Simulation summary

Pt1 Rh2 Sc1 [P4/mmm]
functional: HSE06
remark: without LO-TO splitting
highest-frequency Γ mode without LO–TO splitting: 243 cm⁻¹

Fe2 Ga1 V1 [Fm-3m]
functional: r2SCAN
remark: without LO-TO splitting
highest-frequency Γ mode without LO–TO splitting: 316 cm⁻¹

W2S [P4/nmm]
functional: HSE06+D3(BJ)
remark: without LO-TO splitting
highest-frequency Γ mode without LO–TO splitting: 325 cm⁻¹

Cu3Au-type Pt3Pb
functional: LDA
remark: without LO-TO splitting
highest-frequency Γ mode without LO–TO splitting: 161 cm⁻¹

Mg2 Rh1 [C2/c]
functional: HSE06
remark: without LO-TO splitting
highest-frequency Γ mode without LO–TO splitting: 381 cm⁻¹

iron digermanide [I4/mcm], -2.4% uniaxial deformation along [001]
functional: r2SCAN
remark: without LO-TO splitting
highest-frequency Γ mode without LO–TO splitting: 347 cm⁻¹

ordered KTa0.5Nb0.5O3 [Imm2], (010) biaxial strain, ε = -1%
functional: r2SCAN
remark: without LO-TO splitting
highest-frequency Γ mode without LO–TO splitting: 921 cm⁻¹

As2 Bi4 Se3 [P-3m1], -3% uniaxial deformation along [1-100]
functional: SevenNet-l3i5+D3(BJ) (machine-learned potential)
remark: without LO-TO splitting
highest-frequency Γ mode without LO–TO splitting: 187 cm⁻¹